DFT results

Task: estimate the r2SCAN result for FePt5 (Amm2).
Answer: mean Fe Bader volume 9.9 Å³ and mean Pt Bader volume 16.0 Å³

Task: estimate the r²SCAN+U+rVV10 result for Cs6V3Br14 (P3).
Answer: Curie temperature 1.9 K, T_MF 2.4 K, Weiss constant θ 2.2 K and width of the magnon spectrum 1.1 meV

Q: What does r2SCAN give for Y5GeSi2 (I4/mcm)?
A: The mean net atomic charge of Y from Bader analysis is 1.37 e, the mean net atomic charge of Ge from Bader analysis is -2.43 e and the mean net atomic charge of Si from Bader analysis is -2.13 e.

Q: What does r2SCAN give for BaIn2Ge (Cmcm)?
A: The N(E_F) is 0.33 per eV per atom.